| compound | space group | case | theory | computed band gap [eV] |
|---|---|---|---|---|
| IrPd2 | I4/mmm | at 8 GPa | HSE06 | 0.00 |
| Cs2CrOBr5 | I4mm | - | PBEsol | 0.61 |